DFT results

Calculations on the adsorbed product of the step BH3 → BH2* + H* on bare, unpassivated (100) TiN (surface coverage 0.86 nm⁻²) with r2SCAN on r2SCAN+rVV10 geometries (remark: the product may have lower forms) yield a work function with the adsorbate of 3.52 eV.
Calculations on intact adsorbed SiI4 on Ru(0001), with a quarter layer of O in hcp hollows (2×2) (coverage 0.99 per nm²) with r2SCAN on r2SCAN+rVV10 geometries (remark: at best metastable, as a reacted form is lower) yield a work function with the adsorbate of 4.86 eV.
Calculations on the adsorbed product of the step W(CO)5* → W(CO)4* + CO* (earlier: W(CO)6 dissociates at its bond to CO) on uncovered (110) face of tantalum (surface coverage 0.81 nm⁻²) with r2SCAN on r2SCAN+rVV10 geometries (remark: the product may have lower forms) yield a work function with the adsorbate of 4.91 eV.